DFT results

We ran HSE06 + spin-orbit coupling on holes in GaAlP2S8 in P222, orthorhombic and found that its 300 K Seebeck coefficient when doped to 1e+18 carriers per cubic centimeter is 578 μV K⁻¹, its 300 K Seebeck coefficient when doped to 1e+19 carriers per cubic centimeter is 381 μV K⁻¹, its 300 K Seebeck coefficient when doped to 1e+20 carriers per cubic centimeter is 197 μV K⁻¹ and its 300 K Seebeck coefficient when doped to 1e+21 carriers per cubic centimeter is 69 μV K⁻¹. We ran r2SCAN + spin-orbit coupling on holes in AgInGeSe4 in I-4 and found that its 300 K Seebeck coefficient when doped to 1e+18 carriers per cubic centimeter is 573 μV K⁻¹, its 300 K Seebeck coefficient when doped to 1e+19 carriers per cubic centimeter is 378 μV K⁻¹, its 300 K Seebeck coefficient when doped to 1e+20 carriers per cubic centimeter is 203 μV K⁻¹ and its 300 K Seebeck coefficient when doped to 1e+21 carriers per cubic centimeter is 89 μV K⁻¹. We ran HSE06 + spin-orbit coupling on conduction-band electrons in double perovskite Ba2ScSbO6 and found that its 300 K Seebeck coefficient when doped to 1e+18 carriers per cubic centimeter is -516 μV K⁻¹, its 300 K Seebeck coefficient when doped to 1e+19 carriers per cubic centimeter is -320 μV K⁻¹, its 300 K Seebeck coefficient when doped to 1e+20 carriers per cubic centimeter is -141 μV K⁻¹ and its 300 K Seebeck coefficient when doped to 1e+21 carriers per cubic centimeter is -41 μV K⁻¹. When holes in KPt2S3 in R-3m is calculated with HSE06 + spin-orbit coupling, the 300 K Seebeck coefficient when doped to 1e+18 carriers per cubic centimeter is 681 μV K⁻¹, the 300 K Seebeck coefficient when doped to 1e+19 carriers per cubic centimeter is 483 μV K⁻¹, the 300 K Seebeck coefficient when doped to 1e+20 carriers per cubic centimeter is 287 μV K⁻¹ and the 300 K Seebeck coefficient when doped to 1e+21 carriers per cubic centimeter is 100 μV K⁻¹. When holes in Sr3SnSe4 in Pmm2, orthorhombic is calculated with HSE06 + spin-orbit coupling, the 300 K Seebeck coefficient when doped to 1e+18 carriers per cubic centimeter is 401 μV K⁻¹, the 300 K Seebeck coefficient when doped to 1e+19 carriers per cubic centimeter is 206 μV K⁻¹ and the 300 K Seebeck coefficient when doped to 1e+20 carriers per cubic centimeter is 65 μV K⁻¹. When holes in Bi14O16(SeO4)5 in C2, monoclinic is calculated with HSE06 hybrid DFT (remark: The holes are so heavy that they may hop rather than move in bands, which the calculation assumes), the 300 K Seebeck coefficient when doped to 1e+18 carriers per cubic centimeter is 716 μV K⁻¹, the 300 K Seebeck coefficient when doped to 1e+19 carriers per cubic centimeter is 518 μV K⁻¹, the 300 K Seebeck coefficient when doped to 1e+20 carriers per cubic centimeter is 320 μV K⁻¹ and the 300 K Seebeck coefficient when doped to 1e+21 carriers per cubic centimeter is 120 μV K⁻¹. We ran HSE06 + spin-orbit coupling on holes in NaSCN (sodium rhodanide) in Pnma, orthorhombic and found that its 300 K Seebeck coefficient when doped to 1e+18 carriers per cubic centimeter is 649 μV K⁻¹, its 300 K Seebeck coefficient when doped to 1e+19 carriers per cubic centimeter is 451 μV K⁻¹, its 300 K Seebeck coefficient when doped to 1e+20 carriers per cubic centimeter is 255 μV K⁻¹ and its 300 K Seebeck coefficient when doped to 1e+21 carriers per cubic centimeter is 79 μV K⁻¹. When electrons in BeCdSn2As4 in I-42m is calculated with r2SCAN + spin-orbit coupling (remark: The undoped crystal's own electrons and holes change the coefficient by 10 μV/K or more up to 10¹⁸ per cm³ at 600 K and up to 10¹⁹ at 900 K, and the second set's often at heavier doping and lower temperature too. Those values hang on the gap, and on giving electrons and holes the same relaxation time. r2SCAN usually makes a gap too narrow. HSE06 gives these bands a gap of 0.60 eV), the 300 K Seebeck coefficient when doped to 1e+18 carriers per cubic centimeter is -312 μV K⁻¹, the 300 K Seebeck coefficient when doped to 1e+19 carriers per cubic centimeter is -136 μV K⁻¹ and the 300 K Seebeck coefficient when doped to 1e+20 carriers per cubic centimeter is -41 μV K⁻¹. We ran r2SCAN + spin-orbit coupling on holes in Ruddlesden-Popper Sr2ZrO4 in I4/mmm and found that its 300 K Seebeck coefficient when doped to 1e+18 carriers per cubic centimeter is 644 μV K⁻¹, its 300 K Seebeck coefficient when doped to 1e+19 carriers per cubic centimeter is 447 μV K⁻¹, its 300 K Seebeck coefficient when doped to 1e+20 carriers per cubic centimeter is 255 μV K⁻¹ and its 300 K Seebeck coefficient when doped to 1e+21 carriers per cubic centimeter is 100 μV K⁻¹. We ran r2SCAN + spin-orbit coupling on conduction-band electrons in La3(BO3)S3 in P-1, triclinic and found that its 300 K Seebeck coefficient when doped to 1e+18 carriers per cubic centimeter is -502 μV K⁻¹, its 300 K Seebeck coefficient when doped to 1e+19 carriers per cubic centimeter is -304 μV K⁻¹, its 300 K Seebeck coefficient when doped to 1e+20 carriers per cubic centimeter is -112 μV K⁻¹ and its 300 K Seebeck coefficient when doped to 1e+21 carriers per cubic centimeter is -14 μV K⁻¹. When holes in Sr3CaSe4 in Cmmm, orthorhombic is calculated with HSE06 + spin-orbit coupling, the 300 K Seebeck coefficient when doped to 1e+18 carriers per cubic centimeter is 493 μV K⁻¹, the 300 K Seebeck coefficient when doped to 1e+19 carriers per cubic centimeter is 297 μV K⁻¹, the 300 K Seebeck coefficient when doped to 1e+20 carriers per cubic centimeter is 124 μV K⁻¹ and the 300 K Seebeck coefficient when doped to 1e+21 carriers per cubic centimeter is 36 μV K⁻¹. When holes in Sr4Nb2O9 in P6_3/m, hexagonal is calculated with HSE06 + spin-orbit coupling, the 300 K Seebeck coefficient when doped to 1e+18 carriers per cubic centimeter is 744 μV K⁻¹, the 300 K Seebeck coefficient when doped to 1e+19 carriers per cubic centimeter is 546 μV K⁻¹, the 300 K Seebeck coefficient when doped to 1e+20 carriers per cubic centimeter is 348 μV K⁻¹ and the 300 K Seebeck coefficient when doped to 1e+21 carriers per cubic centimeter is 152 μV K⁻¹.